Calculated properties

Task: estimate the DFT-r2SCAN result for tetragonal SnLaAl in P4/nmm, No. 129.
Answer: calculated energy band gap 0.00 eV

Task: estimate the DFT-r2SCAN result for rhombohedral Zn₂KBO₃Cl₂ in R32, No. 155 (-0.75% isotropic strain within the (0001) plane).
Answer: E_strained − E_unstrained 0.777 meV per atom and average in-plane stress (σxx + σyy)/2 (tensile > 0) -0.800 GPa

Q: What does DFT-PBEsol give for MgZn2CdS3Se in Cm?
A: The heat of formation is -0.87 eV per atom.

Task: estimate the DFT-r2SCAN result for cubic GaInMn₆C₂ in Fm-3m, No. 225.
Answer: lattice parameter a 8.050 Å, ρ_calc 6.854 g/cc, average nearest-neighbor distance 2.179 Å, smallest first-neighbour distance of carbon 2.012 Å and largest C–ligand distance in the first coordination shell 2.012 Å

Task: estimate the SCAN+rVV10 result for monoclinic V₂GaInO₈ in C2/m, No. 12.
Answer: heat of formation -2.38 eV per atom

Task: estimate the N12 result for trigonal HgPb₂SSe₂ in P3m1, No. 156.
Answer: average volume per atom 34.3 Å3/atom

Q: What does HSE06+D3 give for InGaSeTe in P3m1 (-0.5% biaxial strain in the (0001) plane)?
A: The calculated energy band gap is 0.95 eV.

Experiment gives SnZnAs2 (I-42d) a thermal conductivity of 7.4 W/(m K) (298 K). Experiment gives SnZnAs2 (chalcopyrite, I-42d) a thermal conductivity of 15 W/(m K) (300 K).
Q: What does DFT-r2SCAN give for tetragonal SnZnAs₂ in P-4m2, No. 115?
A: The frequency of the lowest Γ-point optical mode (negative values denote imaginary frequencies) is 63.36 cm⁻¹, the Tr(κL)/3 at 300 K is 21.01 W m-1 K-1, the lattice thermal conductivity perpendicular to the c axis at 300 K is 21.92 W m-1 K-1, the κL along the c axis at 300 K is 19.17 W m-1 K-1 and the directionally averaged lattice thermal conductivity at 300 K without isotope scattering is 21.70 W m-1 K-1.